Relaxed structures from a DFT study of Al(N(CH3)2)2(dmap) adsorbed on Al-terminated Ni2Al3(10-11)

They can include metastable forms and reference structures, such as a clean host or a free molecule. Learned potentials proposed many of the starting structures, and made any amorphous part.

A slab (Al97C9H24N3Ni48O), relaxed in rev-vdW-DF2 with the first 80 atoms held:
182
Lattice="14.4624 0 0 -5.5086 13.3723 0 0 0 27.5" pbc="T T F"
Al 3.022 0.398 6
Al 11.372 2.069 6
Al 5.26 3.741 6
Al -0.852 5.412 6
Al 7.498 7.084 6
Al 1.386 8.755 6
Al 9.737 10.427 6
Al 3.625 12.099 6
Al 5.679 1.039 6.107
Al 8.526 1.554 6.054
Al -0.432 2.711 6.107
Al 2.414 3.226 6.054
Al 7.918 4.382 6.107
Al 10.764 4.897 6.054
Al 1.806 6.054 6.107
Al 4.652 6.569 6.054
Al 10.156 7.725 6.107
Al -1.46 8.24 6.054
Al 4.044 9.397 6.107
Al 6.891 9.912 6.054
Al -2.068 11.068 6.107
Al 0.779 11.583 6.054
Al 6.283 12.74 6.107
Al -5.333 13.255 6.054
Ni 1.365 1.507 7.418
Ni 9.716 3.178 7.418
Ni 3.604 4.85 7.418
Ni -2.508 6.521 7.418
Ni 5.842 8.193 7.418
Ni -0.27 9.864 7.418
Ni 8.081 11.536 7.418
Ni 1.969 13.207 7.418
Ni 10.133 0.478 7.528
Ni 4.022 2.149 7.528
Ni 12.372 3.821 7.528
Ni 6.26 5.492 7.528
Ni 0.148 7.164 7.528
Ni 8.498 8.835 7.528
Ni 2.386 10.507 7.528
Ni -3.725 12.178 7.528
Al 5.819 0.945 8.839
Al -0.292 2.617 8.839
Al 8.058 4.288 8.839
Al 1.946 5.96 8.839
Al 10.296 7.631 8.839
Al 4.184 9.303 8.839
Al -1.928 10.974 8.839
Al 6.423 12.646 8.839
Al 2.973 0.43 8.892
Al 8.477 1.587 8.946
Al 11.324 2.102 8.892
Al 2.365 3.258 8.946
Al 5.212 3.773 8.892
Al 10.716 4.929 8.946
Al -0.9 5.445 8.892
Al 4.604 6.601 8.946
Al 7.45 7.116 8.892
Al -1.508 8.273 8.946
Al 1.338 8.788 8.892
Al 6.843 9.944 8.946
Al 9.689 10.459 8.892
Al 0.73 11.616 8.946
Al 3.577 12.131 8.892
Al -5.381 13.287 8.946
Ni 10.275 0.383 10.257
Ni 4.163 2.054 10.257
Ni 12.514 3.726 10.257
Ni 6.402 5.397 10.257
Ni 0.29 7.069 10.257
Ni 8.64 8.74 10.257
Ni 2.529 10.412 10.257
Ni -3.583 12.083 10.257
Ni 12.932 1.025 10.366
Ni 6.82 2.696 10.366
Ni 0.708 4.368 10.366
Ni 9.058 6.04 10.366
Ni 2.946 7.711 10.366
Ni -3.166 9.383 10.366
Ni 5.185 11.054 10.366
Ni -0.927 12.726 10.366
Al 8.605 1.504 11.626
Al 2.489 3.172 11.65
Al 4.738 6.516 11.637
Al -1.384 8.182 11.633
Al 6.973 9.86 11.647
Al 0.867 11.523 11.639
Al -5.254 13.204 11.627
Al 5.787 0.963 11.721
Al -0.334 2.65 11.748
Al 8.059 4.289 11.675
Al 10.869 4.832 11.708
Al 1.934 5.96 11.696
Al 10.288 7.634 11.719
Al 4.16 9.329 11.718
Al -1.954 10.996 11.716
Al 6.394 12.671 11.722
Al 2.941 0.452 11.75
Al 11.277 2.124 11.784
Al 5.177 3.8 11.777
Al -0.93 5.479 11.821
Al 7.411 7.143 11.774
Al 1.307 8.803 11.789
Al 9.651 10.481 11.777
Al 3.546 12.155 11.785
Ni 13.125 0.929 13.202
Ni 1.321 1.534 13.232
Ni 6.988 2.567 13.178
Ni 9.203 5.941 13.186
Ni 3.136 7.6 13.184
Ni -2.986 9.275 13.177
Ni 5.363 10.959 13.208
Ni -0.733 12.595 13.186
Ni 9.63 3.267 13.26
Ni 0.846 4.235 13.293
Ni 3.525 4.908 13.255
Ni 5.754 8.259 13.273
Ni -0.346 9.921 13.267
Ni 7.989 11.59 13.259
Ni 1.897 13.259 13.265
Ni -2.61 6.508 13.386
Al 3.078 0.382 14.442
Al 8.843 1.38 14.366
Al 2.679 3.051 14.416
Al 7.766 4.459 14.373
Al 1.726 6.128 14.402
Al 4.94 6.371 14.416
Al -1.171 8.04 14.359
Al 7.138 9.759 14.441
Al 1.056 11.404 14.428
Al -5.033 13.041 14.373
Al 5.651 1.058 14.496
Al 11.449 2.183 14.496
Al 5.249 3.691 14.496
Al 7.515 7.113 14.487
Al 10.092 7.795 14.45
Al 1.413 8.746 14.517
Al 3.981 9.449 14.483
Al 9.752 10.411 14.497
Al -2.124 11.105 14.485
Al 3.655 12.099 14.512
Al 6.225 12.848 14.494
Al -0.305 2.566 14.625
Al -0.883 5.343 14.643
Al 10.75 4.817 14.71
O -0.474 2.56 16.503
H 9.746 2.676 16.73
Al 12.417 3.721 16.69
H 8.521 3.975 16.727
H 1.768 0.928 16.834
N 10.551 4.654 16.766
N -0.829 5.286 16.822
H -2.125 6.976 16.82
H 1.002 4.186 16.951
H 10.585 6.796 16.995
C 9.512 3.673 17.132
H 1.167 5.957 17.081
H 13.805 0.664 17.319
H 9.036 6.035 17.332
H -0.459 7.319 17.297
C 0.535 5.088 17.354
C 10.127 5.907 17.443
C -1.273 6.578 17.378
C -0.158 1.629 17.549
H 11.588 0.938 17.647
C 1.331 1.386 17.731
H 1.869 2.323 17.941
H 9.386 3.613 18.229
H -1.55 6.496 18.448
H 0.529 5.034 18.462
H 10.363 5.895 18.523
H 1.494 0.691 18.57
C 11.447 1.5 18.582
H 10.399 1.802 18.646
N 12.328 2.704 18.593
C -0.735 2.247 18.813
H -0.13 3.126 19.081
H 11.69 0.858 19.445
H 10.907 3.931 19.579
H 13.758 1.535 19.657
C 11.944 3.601 19.707
H 12.601 4.481 19.711
H 12.037 3.078 20.674

A slab (Al97C9H24N3Ni48O), relaxed in rev-vdW-DF2 with the first 80 atoms held:
182
Lattice="14.4624 0 0 -5.5086 13.3723 0 0 0 27.5" pbc="T T F"
Al 3.022 0.398 6
Al 11.372 2.069 6
Al 5.26 3.741 6
Al -0.852 5.412 6
Al 7.498 7.084 6
Al 1.386 8.755 6
Al 9.737 10.427 6
Al 3.625 12.099 6
Al 5.679 1.039 6.107
Al 8.526 1.554 6.054
Al -0.432 2.711 6.107
Al 2.414 3.226 6.054
Al 7.918 4.382 6.107
Al 10.764 4.897 6.054
Al 1.806 6.054 6.107
Al 4.652 6.569 6.054
Al 10.156 7.725 6.107
Al -1.46 8.24 6.054
Al 4.044 9.397 6.107
Al 6.891 9.912 6.054
Al -2.068 11.068 6.107
Al 0.779 11.583 6.054
Al 6.283 12.74 6.107
Al -5.333 13.255 6.054
Ni 1.365 1.507 7.418
Ni 9.716 3.178 7.418
Ni 3.604 4.85 7.418
Ni -2.508 6.521 7.418
Ni 5.842 8.193 7.418
Ni -0.27 9.864 7.418
Ni 8.081 11.536 7.418
Ni 1.969 13.207 7.418
Ni 10.133 0.478 7.528
Ni 4.022 2.149 7.528
Ni 12.372 3.821 7.528
Ni 6.26 5.492 7.528
Ni 0.148 7.164 7.528
Ni 8.498 8.835 7.528
Ni 2.386 10.507 7.528
Ni -3.725 12.178 7.528
Al 5.819 0.945 8.839
Al -0.292 2.617 8.839
Al 8.058 4.288 8.839
Al 1.946 5.96 8.839
Al 10.296 7.631 8.839
Al 4.184 9.303 8.839
Al -1.928 10.974 8.839
Al 6.423 12.646 8.839
Al 2.973 0.43 8.892
Al 8.477 1.587 8.946
Al 11.324 2.102 8.892
Al 2.365 3.258 8.946
Al 5.212 3.773 8.892
Al 10.716 4.929 8.946
Al -0.9 5.445 8.892
Al 4.604 6.601 8.946
Al 7.45 7.116 8.892
Al -1.508 8.273 8.946
Al 1.338 8.788 8.892
Al 6.843 9.944 8.946
Al 9.689 10.459 8.892
Al 0.73 11.616 8.946
Al 3.577 12.131 8.892
Al -5.381 13.287 8.946
Ni 10.275 0.383 10.257
Ni 4.163 2.054 10.257
Ni 12.514 3.726 10.257
Ni 6.402 5.397 10.257
Ni 0.29 7.069 10.257
Ni 8.64 8.74 10.257
Ni 2.529 10.412 10.257
Ni -3.583 12.083 10.257
Ni 12.932 1.025 10.366
Ni 6.82 2.696 10.366
Ni 0.708 4.368 10.366
Ni 9.058 6.04 10.366
Ni 2.946 7.711 10.366
Ni -3.166 9.383 10.366
Ni 5.185 11.054 10.366
Ni -0.927 12.726 10.366
Al 8.589 1.489 11.647
Al 2.499 3.187 11.639
Al 10.833 4.847 11.642
Al 4.738 6.516 11.637
Al 6.967 9.856 11.634
Al 2.903 0.476 11.698
Al -0.328 2.643 11.699
Al 8.017 4.299 11.736
Al -0.963 5.484 11.742
Al 1.894 5.995 11.735
Al 10.301 7.647 11.708
Al -1.36 8.197 11.718
Al 1.294 8.819 11.747
Al 4.162 9.319 11.712
Al 0.864 11.514 11.715
Al 6.386 12.669 11.718
Al -5.261 13.194 11.655
Al 5.761 0.97 11.774
Al 11.276 2.126 11.776
Al 5.184 3.804 11.764
Al 7.421 7.143 11.792
Al 9.642 10.474 11.761
Al -1.972 11.011 11.775
Al 3.543 12.159 11.764
Ni 13.091 0.929 13.197
Ni 1.245 1.595 13.226
Ni 0.888 4.261 13.186
Ni 3.53 4.892 13.234
Ni 9.228 5.917 13.209
Ni 3.127 7.576 13.167
Ni 5.387 10.921 13.195
Ni -0.75 12.601 13.238
Ni 6.978 2.535 13.267
Ni 9.634 3.24 13.277
Ni -2.587 6.637 13.326
Ni 5.75 8.251 13.295
Ni -2.968 9.314 13.294
Ni -0.365 9.889 13.298
Ni 7.999 11.612 13.252
Ni 1.887 13.243 13.251
Al 2.987 0.388 14.319
Al 8.8 1.35 14.399
Al -0.544 2.828 14.449
Al 2.661 3.043 14.429
Al 11.104 4.706 14.382
Al -0.75 5.544 14.399
Al 4.897 6.371 14.423
Al 9.983 7.851 14.401
Al 1.328 8.631 14.405
Al 3.899 9.457 14.443
Al 7.239 9.706 14.391
Al 9.821 10.567 14.43
Al 11.374 2.047 14.499
Al 5.239 3.667 14.45
Al 7.84 4.4 14.494
Al 1.852 6.035 14.543
Al 7.476 7.029 14.513
Al 3.664 12.085 14.457
Al 6.229 12.771 14.479
Al -5.124 13.158 14.469
Al 1.095 11.352 14.585
Al 5.686 0.941 14.707
Al -1.362 8.185 14.747
Al -1.953 11.104 14.715
O -1.532 11.257 16.581
N 5.646 0.645 16.719
H -3.522 9.209 16.745
Al 0.218 12.018 16.831
H 7.768 0.608 16.93
H 11.251 6.73 16.889
H 3.551 0.895 17.023
H -1.551 6.082 17
N -1.677 8.206 16.964
H 7.023 2.227 17.156
C 6.897 1.145 17.345
H 4.505 2.371 17.287
C -2.224 6.877 17.349
H 0.284 7.531 17.347
C 4.505 1.274 17.421
H 0.103 9.308 17.373
H -4.139 11.559 17.401
C -2.675 9.215 17.453
C -0.37 8.359 17.653
H 2.42 10.518 17.736
C -2.193 10.637 17.716
C -3.367 11.492 18.183
H 6.887 0.974 18.434
H -2.319 6.821 18.448
H -3.063 8.857 18.426
H -3.026 12.51 18.413
H 4.554 1.058 18.503
H -1.431 10.599 18.511
N 0.773 11.578 18.52
H -0.51 8.333 18.749
C 2.014 10.849 18.706
H -3.82 11.068 19.092
H 2.794 11.468 19.2
H 1.874 9.947 19.342
H -0.723 12.555 19.654
C 0.237 12.03 19.784
H 0.924 12.726 20.315
H 0.054 11.184 20.484

A slab (Al97C9H24N3Ni48O), relaxed in rev-vdW-DF2 with the first 80 atoms held:
182
Lattice="14.4624 0 0 -5.5086 13.3723 0 0 0 27.5" pbc="T T F"
Al 3.022 0.398 6
Al 11.372 2.069 6
Al 5.26 3.741 6
Al -0.852 5.412 6
Al 7.498 7.084 6
Al 1.386 8.755 6
Al 9.737 10.427 6
Al 3.625 12.099 6
Al 5.679 1.039 6.107
Al 8.526 1.554 6.054
Al -0.432 2.711 6.107
Al 2.414 3.226 6.054
Al 7.918 4.382 6.107
Al 10.764 4.897 6.054
Al 1.806 6.054 6.107
Al 4.652 6.569 6.054
Al 10.156 7.725 6.107
Al -1.46 8.24 6.054
Al 4.044 9.397 6.107
Al 6.891 9.912 6.054
Al -2.068 11.068 6.107
Al 0.779 11.583 6.054
Al 6.283 12.74 6.107
Al -5.333 13.255 6.054
Ni 1.365 1.507 7.418
Ni 9.716 3.178 7.418
Ni 3.604 4.85 7.418
Ni -2.508 6.521 7.418
Ni 5.842 8.193 7.418
Ni -0.27 9.864 7.418
Ni 8.081 11.536 7.418
Ni 1.969 13.207 7.418
Ni 10.133 0.478 7.528
Ni 4.022 2.149 7.528
Ni 12.372 3.821 7.528
Ni 6.26 5.492 7.528
Ni 0.148 7.164 7.528
Ni 8.498 8.835 7.528
Ni 2.386 10.507 7.528
Ni -3.725 12.178 7.528
Al 5.819 0.945 8.839
Al -0.292 2.617 8.839
Al 8.058 4.288 8.839
Al 1.946 5.96 8.839
Al 10.296 7.631 8.839
Al 4.184 9.303 8.839
Al -1.928 10.974 8.839
Al 6.423 12.646 8.839
Al 2.973 0.43 8.892
Al 8.477 1.587 8.946
Al 11.324 2.102 8.892
Al 2.365 3.258 8.946
Al 5.212 3.773 8.892
Al 10.716 4.929 8.946
Al -0.9 5.445 8.892
Al 4.604 6.601 8.946
Al 7.45 7.116 8.892
Al -1.508 8.273 8.946
Al 1.338 8.788 8.892
Al 6.843 9.944 8.946
Al 9.689 10.459 8.892
Al 0.73 11.616 8.946
Al 3.577 12.131 8.892
Al -5.381 13.287 8.946
Ni 10.275 0.383 10.257
Ni 4.163 2.054 10.257
Ni 12.514 3.726 10.257
Ni 6.402 5.397 10.257
Ni 0.29 7.069 10.257
Ni 8.64 8.74 10.257
Ni 2.529 10.412 10.257
Ni -3.583 12.083 10.257
Ni 12.932 1.025 10.366
Ni 6.82 2.696 10.366
Ni 0.708 4.368 10.366
Ni 9.058 6.04 10.366
Ni 2.946 7.711 10.366
Ni -3.166 9.383 10.366
Ni 5.185 11.054 10.366
Ni -0.927 12.726 10.366
Al 2.504 3.172 11.641
Al 4.731 6.51 11.64
Al 6.968 9.859 11.642
Al 0.851 11.528 11.629
Al -5.245 13.195 11.637
Al 5.783 0.967 11.718
Al 8.61 1.498 11.653
Al 11.27 2.144 11.723
Al -0.3 2.623 11.682
Al 8.055 4.313 11.71
Al 10.865 4.866 11.72
Al 1.91 5.986 11.723
Al 7.398 7.145 11.736
Al -1.387 8.166 11.701
Al 1.295 8.823 11.747
Al 4.156 9.325 11.709
Al 9.643 10.491 11.728
Al -1.96 10.983 11.723
Al 6.369 12.672 11.728
Al 2.936 0.452 11.78
Al 5.178 3.803 11.779
Al -0.937 5.467 11.834
Al 10.258 7.648 11.787
Al 3.536 12.151 11.774
Ni 13.107 0.889 13.144
Ni 6.97 2.585 13.165
Ni 0.889 4.249 13.153
Ni 3.129 7.594 13.164
Ni 5.371 10.932 13.217
Ni 7.997 11.597 13.225
Ni -0.742 12.616 13.192
Ni 1.276 1.566 13.27
Ni 9.633 3.243 13.286
Ni 3.512 4.904 13.275
Ni 9.271 5.926 13.318
Ni 5.743 8.257 13.25
Ni -3 9.246 13.255
Ni -0.348 9.918 13.269
Ni 1.888 13.274 13.269
Ni -2.612 6.585 13.49
Al 11.353 1.967 14.367
Al -0.56 2.78 14.389
Al 2.643 3.062 14.436
Al 7.801 4.421 14.428
Al 4.88 6.409 14.44
Al 7.466 7.069 14.394
Al 1.412 8.706 14.421
Al 7.194 9.719 14.424
Al 9.76 10.487 14.382
Al 1.107 11.376 14.372
Al -5.115 13.114 14.445
Al 3.025 0.381 14.494
Al 5.611 1.084 14.489
Al 8.72 1.431 14.457
Al 5.252 3.725 14.5
Al 1.752 6.085 14.508
Al 3.953 9.458 14.468
Al -2.108 11.125 14.462
Al 3.692 12.15 14.483
Al 6.294 12.739 14.53
Al -0.786 5.398 14.562
Al -1.216 8.172 14.597
Al 11.003 4.639 14.652
Al 10.054 7.814 14.666
O -1.464 8.028 16.467
Al -2.632 6.522 16.64
H 8.849 4.744 16.746
N 10.998 4.668 16.737
H 0.108 10.307 16.737
N 10.25 7.731 16.773
H 11.642 2.643 16.923
H 8.526 6.459 16.873
H -3.077 9.544 16.926
H -1.511 3.837 16.969
H 9.622 9.741 17.051
H 9.549 3.19 17.196
C 11.92 3.651 17.29
C 9.678 4.282 17.295
H 0.4 7.924 17.345
C 10.475 9.09 17.322
C 8.977 7.303 17.399
H 8.247 8.129 17.351
C -0.577 8.413 17.535
C -0.364 9.914 17.648
H 0.137 5.719 17.756
H -1.308 10.454 17.815
H 11.855 3.616 18.393
H 9.584 4.543 18.365
H 10.519 9.066 18.429
H 9.116 7.034 18.463
H 0.315 10.123 18.49
N -1.658 6.48 18.625
C -0.442 5.619 18.687
H -0.726 4.572 18.81
C -1.219 7.888 18.805
H -2.105 8.494 19.037
H 0.18 5.923 19.546
H 11.549 5.098 19.636
C 11.885 6.135 19.734
H 11.012 6.8 19.703
H -0.522 7.957 19.66
H -2.07 6.256 20.707

A slab (Al97C9H24N3Ni48O), relaxed in rev-vdW-DF2 with the first 80 atoms held:
182
Lattice="14.4624 0 0 -5.5086 13.3723 0 0 0 27.5" pbc="T T F"
Al 3.022 0.398 6
Al 11.372 2.069 6
Al 5.26 3.741 6
Al -0.852 5.412 6
Al 7.498 7.084 6
Al 1.386 8.755 6
Al 9.737 10.427 6
Al 3.625 12.099 6
Al 5.679 1.039 6.107
Al 8.526 1.554 6.054
Al -0.432 2.711 6.107
Al 2.414 3.226 6.054
Al 7.918 4.382 6.107
Al 10.764 4.897 6.054
Al 1.806 6.054 6.107
Al 4.652 6.569 6.054
Al 10.156 7.725 6.107
Al -1.46 8.24 6.054
Al 4.044 9.397 6.107
Al 6.891 9.912 6.054
Al -2.068 11.068 6.107
Al 0.779 11.583 6.054
Al 6.283 12.74 6.107
Al -5.333 13.255 6.054
Ni 1.365 1.507 7.418
Ni 9.716 3.178 7.418
Ni 3.604 4.85 7.418
Ni -2.508 6.521 7.418
Ni 5.842 8.193 7.418
Ni -0.27 9.864 7.418
Ni 8.081 11.536 7.418
Ni 1.969 13.207 7.418
Ni 10.133 0.478 7.528
Ni 4.022 2.149 7.528
Ni 12.372 3.821 7.528
Ni 6.26 5.492 7.528
Ni 0.148 7.164 7.528
Ni 8.498 8.835 7.528
Ni 2.386 10.507 7.528
Ni -3.725 12.178 7.528
Al 5.819 0.945 8.839
Al -0.292 2.617 8.839
Al 8.058 4.288 8.839
Al 1.946 5.96 8.839
Al 10.296 7.631 8.839
Al 4.184 9.303 8.839
Al -1.928 10.974 8.839
Al 6.423 12.646 8.839
Al 2.973 0.43 8.892
Al 8.477 1.587 8.946
Al 11.324 2.102 8.892
Al 2.365 3.258 8.946
Al 5.212 3.773 8.892
Al 10.716 4.929 8.946
Al -0.9 5.445 8.892
Al 4.604 6.601 8.946
Al 7.45 7.116 8.892
Al -1.508 8.273 8.946
Al 1.338 8.788 8.892
Al 6.843 9.944 8.946
Al 9.689 10.459 8.892
Al 0.73 11.616 8.946
Al 3.577 12.131 8.892
Al -5.381 13.287 8.946
Ni 10.275 0.383 10.257
Ni 4.163 2.054 10.257
Ni 12.514 3.726 10.257
Ni 6.402 5.397 10.257
Ni 0.29 7.069 10.257
Ni 8.64 8.74 10.257
Ni 2.529 10.412 10.257
Ni -3.583 12.083 10.257
Ni 12.932 1.025 10.366
Ni 6.82 2.696 10.366
Ni 0.708 4.368 10.366
Ni 9.058 6.04 10.366
Ni 2.946 7.711 10.366
Ni -3.166 9.383 10.366
Ni 5.185 11.054 10.366
Ni -0.927 12.726 10.366
Al 8.617 1.505 11.649
Al 10.831 4.836 11.628
Al -5.253 13.202 11.649
Al 5.804 0.944 11.695
Al -0.307 2.639 11.719
Al 2.492 3.195 11.652
Al 5.157 3.795 11.734
Al 8.013 4.326 11.737
Al 4.743 6.506 11.694
Al 10.259 7.647 11.707
Al -1.383 8.182 11.666
Al 1.272 8.839 11.684
Al 4.154 9.324 11.747
Al 6.958 9.855 11.658
Al -1.967 11.01 11.727
Al 0.856 11.53 11.689
Al 3.518 12.18 11.712
Al 6.373 12.664 11.746
Al 2.94 0.467 11.784
Al 11.298 2.123 11.787
Al -0.958 5.459 11.761
Al 1.883 6.02 11.805
Al 7.4 7.156 11.75
Al 9.642 10.483 11.772
Ni 6.996 2.586 13.139
Ni 13.104 0.907 13.198
Ni 0.892 4.271 13.249
Ni 9.253 5.901 13.198
Ni 3.144 7.606 13.192
Ni -3.028 9.276 13.168
Ni 1.274 1.579 13.292
Ni 9.642 3.218 13.278
Ni 3.557 4.929 13.278
Ni -2.616 6.583 13.25
Ni -0.375 9.948 13.268
Ni 5.36 10.902 13.251
Ni 7.996 11.58 13.271
Ni -0.735 12.59 13.262
Ni 1.842 13.244 13.3
Ni 5.711 8.226 13.351
Al 1.279 8.606 14.289
Al 3.654 12.129 14.331
Al 5.566 1.153 14.406
Al 2.729 3.053 14.413
Al 5.341 3.799 14.389
Al 11.128 4.665 14.383
Al -0.769 5.541 14.448
Al 7.477 6.996 14.407
Al 7.168 9.696 14.428
Al -5.094 13.088 14.435
Al 3.014 0.373 14.492
Al 8.709 1.404 14.451
Al 11.347 1.981 14.506
Al -0.574 2.821 14.452
Al 7.914 4.379 14.526
Al 10.054 7.773 14.463
Al -1.321 8.136 14.476
Al 9.746 10.422 14.493
Al -2.146 11.093 14.494
Al 6.258 12.741 14.526
Al 3.852 9.468 14.609
Al 1.106 11.31 14.611
Al 1.881 6.022 14.7
Al 4.809 6.437 14.699
O 3.416 9.126 16.484
N 4.634 6.491 16.735
H 3.101 12.077 16.742
Al 2.843 7.31 16.771
N 1.119 11.361 16.841
H 6.606 0.112 16.884
H 5.92 8.171 16.934
H -0.519 12.712 16.871
H 3.632 4.625 16.973
H 0.734 9.286 17.139
H -0.708 10.338 17.119
H 5.411 4.547 17.177
H 6.703 6.599 17.231
H 5.262 10.936 17.289
C 0.502 12.644 17.271
C 4.509 5.158 17.37
C 5.772 7.179 17.377
C 2.521 11.371 17.364
C 0.338 10.261 17.451
H 0.205 6.641 17.596
C 3.297 10.063 17.595
C 4.683 10.463 18.099
N 2.062 7.213 18.416
H 2.763 9.504 18.379
H 2.48 11.82 18.377
H 0.472 12.702 18.375
H 4.383 5.264 18.462
H 5.608 7.282 18.465
H 5.237 9.592 18.465
C 0.684 6.785 18.577
H 0.374 10.329 18.554
H 4.605 11.184 18.926
H 0.609 5.825 19.13
H 0.084 7.53 19.145
H 3.763 7.695 19.579
C 2.718 7.369 19.697
H 2.73 6.423 20.279
H 2.209 8.122 20.34

A slab (Al97C9H24N3Ni48O), relaxed in rev-vdW-DF2 with the first 80 atoms held:
182
Lattice="14.4624 0 0 -5.5086 13.3723 0 0 0 27.5" pbc="T T F"
Al 3.022 0.398 6
Al 11.372 2.069 6
Al 5.26 3.741 6
Al -0.852 5.412 6
Al 7.498 7.084 6
Al 1.386 8.755 6
Al 9.737 10.427 6
Al 3.625 12.099 6
Al 5.679 1.039 6.107
Al 8.526 1.554 6.054
Al -0.432 2.711 6.107
Al 2.414 3.226 6.054
Al 7.918 4.382 6.107
Al 10.764 4.897 6.054
Al 1.806 6.054 6.107
Al 4.652 6.569 6.054
Al 10.156 7.725 6.107
Al -1.46 8.24 6.054
Al 4.044 9.397 6.107
Al 6.891 9.912 6.054
Al -2.068 11.068 6.107
Al 0.779 11.583 6.054
Al 6.283 12.74 6.107
Al -5.333 13.255 6.054
Ni 1.365 1.507 7.418
Ni 9.716 3.178 7.418
Ni 3.604 4.85 7.418
Ni -2.508 6.521 7.418
Ni 5.842 8.193 7.418
Ni -0.27 9.864 7.418
Ni 8.081 11.536 7.418
Ni 1.969 13.207 7.418
Ni 10.133 0.478 7.528
Ni 4.022 2.149 7.528
Ni 12.372 3.821 7.528
Ni 6.26 5.492 7.528
Ni 0.148 7.164 7.528
Ni 8.498 8.835 7.528
Ni 2.386 10.507 7.528
Ni -3.725 12.178 7.528
Al 5.819 0.945 8.839
Al -0.292 2.617 8.839
Al 8.058 4.288 8.839
Al 1.946 5.96 8.839
Al 10.296 7.631 8.839
Al 4.184 9.303 8.839
Al -1.928 10.974 8.839
Al 6.423 12.646 8.839
Al 2.973 0.43 8.892
Al 8.477 1.587 8.946
Al 11.324 2.102 8.892
Al 2.365 3.258 8.946
Al 5.212 3.773 8.892
Al 10.716 4.929 8.946
Al -0.9 5.445 8.892
Al 4.604 6.601 8.946
Al 7.45 7.116 8.892
Al -1.508 8.273 8.946
Al 1.338 8.788 8.892
Al 6.843 9.944 8.946
Al 9.689 10.459 8.892
Al 0.73 11.616 8.946
Al 3.577 12.131 8.892
Al -5.381 13.287 8.946
Ni 10.275 0.383 10.257
Ni 4.163 2.054 10.257
Ni 12.514 3.726 10.257
Ni 6.402 5.397 10.257
Ni 0.29 7.069 10.257
Ni 8.64 8.74 10.257
Ni 2.529 10.412 10.257
Ni -3.583 12.083 10.257
Ni 12.932 1.025 10.366
Ni 6.82 2.696 10.366
Ni 0.708 4.368 10.366
Ni 9.058 6.04 10.366
Ni 2.946 7.711 10.366
Ni -3.166 9.383 10.366
Ni 5.185 11.054 10.366
Ni -0.927 12.726 10.366
Al 2.48 3.176 11.639
Al 10.823 4.836 11.635
Al 6.979 9.867 11.623
Al -5.257 13.189 11.649
Al 8.611 1.493 11.708
Al -0.316 2.636 11.704
Al 5.157 3.805 11.741
Al 1.907 5.977 11.711
Al 4.741 6.513 11.661
Al 7.414 7.158 11.739
Al 10.28 7.628 11.709
Al -1.375 8.187 11.653
Al 4.151 9.334 11.716
Al -1.946 10.994 11.722
Al 0.88 11.536 11.71
Al 3.521 12.173 11.712
Al 6.374 12.67 11.736
Al 2.919 0.456 11.758
Al 5.789 0.979 11.763
Al 11.28 2.134 11.766
Al 8 4.326 11.789
Al -0.94 5.462 11.792
Al 1.289 8.821 11.768
Al 9.663 10.475 11.786
Ni 3.098 7.623 13.143
Ni 13.086 0.898 13.167
Ni 7.005 2.611 13.236
Ni 0.899 4.248 13.242
Ni 3.509 4.937 13.248
Ni 5.756 8.236 13.249
Ni -2.992 9.258 13.188
Ni 5.397 10.903 13.177
Ni -0.771 12.622 13.193
Ni 1.245 1.582 13.263
Ni 9.604 3.164 13.343
Ni 9.255 5.871 13.27
Ni -2.588 6.585 13.295
Ni -0.313 9.979 13.33
Ni 8.011 11.572 13.274
Ni 1.879 13.268 13.285
Al 11.154 4.601 14.335
Al 3.654 12.089 14.336
Al 2.962 0.347 14.448
Al 11.289 1.887 14.441
Al -0.601 2.781 14.433
Al 2.798 2.997 14.374
Al 5.36 3.901 14.399
Al 7.408 6.918 14.389
Al 10 7.815 14.415
Al -1.163 8.095 14.421
Al 7.236 9.646 14.388
Al 5.501 1.173 14.529
Al -0.798 5.446 14.513
Al 1.746 6.155 14.468
Al 4.764 6.495 14.512
Al 1.461 8.861 14.46
Al 4.025 9.434 14.493
Al 9.79 10.464 14.506
Al -2.122 11.1 14.465
Al 6.263 12.694 14.527
Al -5.139 13.124 14.451
Al 8.581 1.393 14.719
Al 8.029 4.319 14.746
Al 0.931 11.591 14.736
O 8.123 1.284 16.58
H 10.177 3.239 16.748
N 0.951 11.918 16.747
Al 6.37 0.542 16.798
H 9.97 5.722 16.823
N 8.376 4.316 16.966
H 8.344 6.442 16.96
H 3.052 11.693 17.027
H -1.17 11.917 16.982
H -0.39 10.322 17.228
C 8.988 5.624 17.31
H 2.113 10.218 17.342
H 10.693 0.859 17.429
H 6.565 3.292 17.444
H 6.446 5.073 17.351
C 2.108 11.318 17.449
C -0.284 11.409 17.396
C 9.335 3.274 17.459
H 4.159 2.122 17.592
C 8.793 1.876 17.725
C 7.075 4.234 17.678
C 9.925 0.977 18.209
N 5.759 1.047 18.448
H 9.738 3.621 18.43
H 9.115 5.7 18.404
H 8.023 1.948 18.509
H -0.264 11.598 18.483
H 2.073 11.561 18.526
H 4.031 13.353 18.46
C 4.53 1.807 18.581
H 7.234 4.298 18.77
H 3.724 1.217 19.068
H 10.396 1.399 19.11
H 4.672 2.722 19.199
H 7.192 0.056 19.65
C 6.247 0.614 19.739
H 0.015 13.326 20.267
H 6.436 1.472 20.422
